Simulation summary

KPb (space group I4₁/acd, no. 142) by phonons at Γ and the response to a field (r²SCAN) → static dielectric constant used in AMSET 16.7, effective polar phonon energy 11 meV
Rb₂TeS (space group Pnma, no. 62) by phonons at Γ and the response to a field (r²SCAN) → static dielectric constant used in AMSET 9.0, effective polar phonon energy 17 meV
KSb₂Se₄ (space group P1̄, no. 2) by phonons at Γ and the response to a field (r²SCAN+rVV10) → static dielectric constant used in AMSET 22.9, effective polar phonon energy 18 meV
CdIn2SiAs4 (space group I-42m) by phonons at Γ and the response to a field (r²SCAN+rVV10) → static dielectric constant used in AMSET 14.7, effective polar phonon energy 26 meV